DFT results

[DFT-r2SCAN] Fe4NiPd3 [C2/m]: field gradient Vzz (Ni) = -4.83 ×10²¹ V/m², field gradient's asymmetry (Ni) = 0.25, quadrupole coupling size (Ni) = 18.9 MHz, highest NQR line (Ni) = 9.55 MHz
[DFT-r2SCAN] Ra2Mn2OSe2F2 [I4/mmm]: field gradient Vzz (O) = -4.82 ×10²¹ V/m², field gradient's asymmetry (O) = 0.00, quadrupole coupling size (O) = 2.98 MHz, highest NQR line (O) = 0.895 MHz, field gradient Vzz (Se) = 0.50 ×10²¹ V/m², field gradient's asymmetry (Se) = 0.00
[DFT-r2SCAN] Ba2Zn2GeSi [P4mm]: field gradient Vzz (Zn) = -1.67 ×10²¹ V/m², field gradient's asymmetry (Zn) = 0.63, quadrupole coupling size (Zn) = 4.92 MHz, highest NQR line (Zn) = 1.38 MHz, field gradient Vzz (Ge) = 0.35 ×10²¹ V/m², field gradient's asymmetry (Ge) = 0.00
[DFT-r2SCAN] U2PtC2 [I4/mmm]: field gradient Vzz (C) = 0.56 ×10²¹ V/m², field gradient's asymmetry (C) = 0.00
[DFT-r2SCAN] LiMgCl3 [C2/m]: field gradient Vzz (Li) = 0.025 ×10²¹ V/m², field gradient's asymmetry (Li) = 0.38, quadrupole coupling size (Li) = 0.024 MHz, highest NQR line (Li) = 0.012 MHz, field gradient Vzz (Mg) = 0.26 ×10²¹ V/m², field gradient's asymmetry (Mg) = 0.31
[DFT-r2SCAN] La2CuZn4Al3 [P-4m2]: field gradient Vzz (La) = 5.14 ×10²¹ V/m², field gradient's asymmetry (La) = 0.31, quadrupole coupling size (La) = 25.6 MHz, highest NQR line (La) = 5.43 MHz, field gradient Vzz (Cu) = 0.36 ×10²¹ V/m², field gradient's asymmetry (Cu) = 0.00
[DFT-r2SCAN] Sr3AgBiO6 [R-3c]: field gradient Vzz (Bi) = 4.45 ×10²¹ V/m², field gradient's asymmetry (Bi) = 0.00, quadrupole coupling size (Bi) = 45.4 MHz, highest NQR line (Bi) = 7.57 MHz, field gradient Vzz (O) = 7.67 ×10²¹ V/m², field gradient's asymmetry (O) = 0.44
[r²SCAN+U] RbCuFe(PO4)2 [P21/c]: field gradient Vzz (Rb) = 6.15 ×10²¹ V/m², field gradient's asymmetry (Rb) = 0.86, quadrupole coupling size (Rb) = 19.8 MHz, highest NQR line (Rb) = 11.1 MHz, field gradient Vzz (Cu) = -17.6 ×10²¹ V/m², field gradient's asymmetry (Cu) = 0.65
[r²SCAN+U] CsPu2Cl11 [Ibam]: field gradient Vzz (Cs) = -3.05 ×10²¹ V/m², field gradient's asymmetry (Cs) = 0.36, quadrupole coupling size (Cs) = 0.253 MHz, highest NQR line (Cs) = 0.054 MHz
[DFT-r2SCAN] Rh2Zn5 [Pbam]: field gradient Vzz (Rh) = 3.30 ×10²¹ V/m², field gradient's asymmetry (Rh) = 0.60
[DFT-r2SCAN] La5NiZn4 [P4/mmm]: field gradient Vzz (Ni) = -0.67 ×10²¹ V/m², field gradient's asymmetry (Ni) = 0.00, quadrupole coupling size (Ni) = 2.63 MHz, highest NQR line (Ni) = 1.32 MHz
[DFT-r2SCAN] Ba2ScZn3Sn4 [P-4m2]: field gradient Vzz (Ba) = -2.90 ×10²¹ V/m², field gradient's asymmetry (Ba) = 0.84, quadrupole coupling size (Ba) = 16.5 MHz, highest NQR line (Ba) = 9.19 MHz, field gradient Vzz (Sc) = -1.16 ×10²¹ V/m², field gradient's asymmetry (Sc) = 0.00